Calculated properties

formula & symmetry & theory & remark & mixing energy relative to SnPt2Se6 and SnTi2Se6 in the R-3 structure [meV/atom] \\
\hline
SnTiPtSe6 & R3 & r2SCAN+D3(BJ) & doubtful: the cell and its end members may not have kept one structure & 42.98 \\